Computed values

BaMn3O6 in C2/m was studied in r2SCAN, where its shear modulus equals 74 GPa and its modulus of elasticity equals 189 GPa.
Within r²SCAN+rVV10, monoclinic Zn3Te2Se in #9 is found to have a shear modulus of 27 GPa and a modulus of elasticity of 69 GPa.
cubic HfNi12Zn3 in #229 was studied in r2SCAN, where its shear modulus equals 84 GPa and its modulus of elasticity equals 221 GPa.
monoclinic CsSc8Si2Te8 in #10 was studied in r²SCAN+rVV10, where its shear modulus equals 22 GPa and its modulus of elasticity equals 55 GPa.
Within r²SCAN+rVV10, monoclinic TlVO3 in #11 is found to have a shear modulus of 22 GPa and a modulus of elasticity of 55 GPa.
Within r²SCAN+rVV10, UB2O6 in C2/c is found to have a shear modulus of 36 GPa and a modulus of elasticity of 89 GPa.
Within r2SCAN, Ruddlesden–Popper Sr4V3O10 is found to have a shear modulus of 97 GPa and a modulus of elasticity of 244 GPa.
SrTh2BiSb2 in P-3m1 was studied in r²SCAN+rVV10, where its shear modulus equals 32 GPa and its modulus of elasticity equals 82 GPa.
monoclinic CaZn2MnN16H32Cl8 in #10 was studied in r²SCAN+rVV10, where its shear modulus equals 14 GPa.
NaMnFeO4 in Pmmn was studied in r2SCAN, where its shear modulus equals 44 GPa and its modulus of elasticity equals 114 GPa.
orthorhombic TiRu7O16 in #71 was studied in r2SCAN, where its shear modulus equals 106 GPa and its modulus of elasticity equals 280 GPa.
Within r2SCAN, tetragonal KAl2PSe2 in #115 is found to have a shear modulus of 26 GPa and a modulus of elasticity of 65 GPa.
monoclinic ZnIr2S4 in #12 was studied in r2SCAN, where its shear modulus equals 35 GPa and its modulus of elasticity equals 95 GPa.
Within r²SCAN+rVV10, hexagonal InTaSe2 in #187 is found to have a shear modulus of 25 GPa and a modulus of elasticity of 64 GPa.
Within r2SCAN, Mn3GaC in Cmcm is found to have a shear modulus of 93 GPa and a modulus of elasticity of 227 GPa.
orthorhombic LuHf2IrGeAs in #59 was studied in r2SCAN, where its shear modulus equals 65 GPa and its modulus of elasticity equals 167 GPa.
LaMoO4 in C2/c was studied in r²SCAN+U, where its shear modulus equals 55 GPa and its modulus of elasticity equals 144 GPa.
Within r2SCAN, trigonal Sc8InSe3S9 in #164 is found to have a shear modulus of 19 GPa and a modulus of elasticity of 46 GPa.
orthorhombic Ga5As3S3 in #33 was studied in r²SCAN+rVV10, where its shear modulus equals 34 GPa and its modulus of elasticity equals 83 GPa.
trigonal BiSbSiO6 in #149 was studied in r2SCAN, where its shear modulus equals 81 GPa and its modulus of elasticity equals 210 GPa.
cubic YNbRu2 in #225 was studied in r2SCAN, where its shear modulus equals 68 GPa and its modulus of elasticity equals 180 GPa.
Within r²SCAN+rVV10, triclinic Ge5NbOF15 in #1 is found to have a shear modulus of 17 GPa and a modulus of elasticity of 42 GPa.
Within r2SCAN, trigonal Co16Ir3 in #164 is found to have a shear modulus of 112 GPa and a modulus of elasticity of 290 GPa.
orthorhombic La3Ge2Si in #63 was studied in r2SCAN, where its shear modulus equals 39 GPa and its modulus of elasticity equals 97 GPa.
rhombohedral Ta5CN4 in #166 was studied in r2SCAN, where its shear modulus equals 246 GPa and its modulus of elasticity equals 599 GPa.
Within r2SCAN, orthorhombic LiMg2Al2PTe4 in #20 is found to have a shear modulus of 16 GPa and a modulus of elasticity of 43 GPa.
Rb2CuCl3 in Pnma was studied in r2SCAN, where its shear modulus equals 11 GPa and its modulus of elasticity equals 27 GPa.
VFeSn in F-43m was studied in r2SCAN, where its shear modulus equals 51 GPa and its modulus of elasticity equals 129 GPa.
Within r2SCAN, monoclinic GdTiNbO6 in #14 is found to have a shear modulus of 77 GPa and a modulus of elasticity of 200 GPa.
monoclinic KYHfTiO6 in #14 was studied in r²SCAN+rVV10, where its shear modulus equals 55 GPa and its modulus of elasticity equals 144 GPa.
cubic NiAu6Zn in #225 was studied in r2SCAN, where its shear modulus equals 26 GPa and its modulus of elasticity equals 75 GPa.
monoclinic PtTi15O32 in #5 was studied in r2SCAN, where its shear modulus equals 95 GPa and its modulus of elasticity equals 251 GPa.